First-principles data

## YScCd in I4mm
PBEsol results
remark: without LO-TO splitting
maximum zone-center phonon frequency (no LO-TO splitting): 165 cm^-1

## monoclinic WO₃ (tungsten trioxide) in #14, strained +1.2% in shear between [001] and [010]
PBEsol results
remark: without LO-TO splitting
maximum zone-center phonon frequency (no LO-TO splitting): 1059 cm^-1